Compound  Space group  Functional  Position of the strongest infrared absorption band [cm-1]  Intensity of the strongest infrared line [km/mol]  Total intensity of the IR-active modes [km/mol]  Frequency of the highest polar LO mode [cm-1]
BaSrZn2F8  I-4  r²SCAN  425  686  2485  502